Computed values

amorphous SiO2 with 4.1 OH per nm², reaction MoF6 → MoF5* + F* at a full inhibitor layer of trimethoxy(propyl)silane (bound by Si(nPr)(OMe)3 + H* → SiC5H13O2* + CH4O; 2.8 per nm²), 1.45 nm² cell, gas at 10 Pa; transition-state theory on HSE06-D3(BJ)//r2SCAN+rVV10 (remark: not checked against measurements; an inhibitor lifts off the surface, over an unknown barrier; an unconfirmed saddle; includes a rearrangement of the surface; one patch of a glass that a learned potential made; the slab has a lower form; with estimated vibrations); log10[k(400 °C)/s⁻¹] for the adsorbed precursor state reacting 0.1